Calculated properties

We ran r²SCAN+rVV10 on SnHfO3 in R-3 (+1.5% biaxial strain in the (0001) plane) and found that its lattice parameter a is 5.445 Å, its unit-cell parameter c is 19.96 Å, its D_calc is 6.709 g/cm3, its mean nearest-neighbor separation is 2.098 Å, its minimum distance from Sn to its nearest neighbors is 2.172 Å and its longest Sn–neighbour distance in the first coordination sphere is 2.172 Å. We ran PBEsol on GaInPSb in Pmm2 (-1.2% biaxial strain parallel to (100)) and found that its lattice parameter a is 4.220 Å, its length of lattice vector b is 4.202 Å, its unit-cell parameter c is 5.958 Å, its D_calc is 5.300 g/cm3, its mean nearest-neighbor separation is 2.507 Å and its minimum distance from Sb to its nearest neighbors is 2.598 Å.